First-principles data

## monoclinic Th4GeAsSe2 (#10)
r2SCAN+rVV10 results
wavelength (dip in reflectance): 580 nm
reflectance (dip in reflectance): 25 %

## orthorhombic BaIrZn2 (#63)
r2SCAN meta-GGA results
wavelength (dip in reflectance): 450 nm
reflectance (dip in reflectance): 49 %

## BaNi3Al2 (P6/mmm)
r2SCAN meta-GGA results
wavelength (dip in reflectance): 440 nm
reflectance (dip in reflectance): 38 %

## SrPt4Bi (F-43m)
r2SCAN meta-GGA results
wavelength (dip in reflectance): 570 nm
reflectance (dip in reflectance): 46 %

## cubic HfFeIrSn (#216)
r2SCAN meta-GGA results
wavelength (dip in reflectance): 570 nm
reflectance (dip in reflectance): 39 %

## HfFeGe (I4/mmm)
r2SCAN meta-GGA results
wavelength (dip in reflectance): 420 nm
reflectance (dip in reflectance): 39 %

## CrMn2Ni (P4/mmm)
r2SCAN meta-GGA results
wavelength (dip in reflectance): 520 nm
reflectance (dip in reflectance): 43 %

## monoclinic Ca3Ag4Sn2 (#12)
r2SCAN meta-GGA results
wavelength (dip in reflectance): 700 nm
reflectance (dip in reflectance): 53 %